Simulation summary

Crystal  Space group  Method  a-axis lattice constant [Å]  Lattice parameter b [Å]  c-axis lattice parameter [Å]  ρ [g cm⁻³]  Average nearest-neighbor distance [Å]  ∠(a, c) of the conventional cell [°]
CsK3Au2Sb2  #6  r2SCAN  6.375  6.786  7.081  5.077  3.116  108.6